Computed values

According to r²SCAN, FeAl7Nb8O32 (Pm) has a volumetric mass density of 4.37 g/cc, a ΔE vs. competing phases of 5 meV per atom and a cohesive energy per atom of 6.59 eV/atom.